First-principles data

Q: What does transition-state theory on rev-vdW-DF2//r2SCAN+rVV10 (no better than guessing on published processes) give for the initial uptake of (benzene)(1,3-cyclohexadiene)ruthenium with no inhibitor on bare Ru(0001) compared with AlN(0001) (0.75 ML NH2 and 0.25 ML NH3 on the top-layer Al sites) (precursor at 10 Pa) (remark: this method missed its lab check on sticking probabilities; first steps on ideal surfaces, not a film's selectivity; the limits are for a further step that takes 1 s or no time; this approach missed its lab check on selectivity; uptake on AlN may be too low; uptake on Ru(0001) may be too high)?
A: The lower limit of log10 of the uptake-rate ratio Ru(0001)/AlN at 150 °C is 28.0, the lower limit of log10 of the uptake-rate ratio Ru(0001)/AlN at 250 °C is 23.7, the lower limit of log10 of the uptake-rate ratio Ru(0001)/AlN at 350 °C is 20.8, the upper end of the range of log10(rate on Ru(0001) / rate on AlN) for uptake at 150 °C is 30.9, the upper end of the range of log10(rate on Ru(0001) / rate on AlN) for uptake at 250 °C is 25.5 and the upper end of the range of log10(rate on Ru(0001) / rate on AlN) for uptake at 350 °C is 21.9.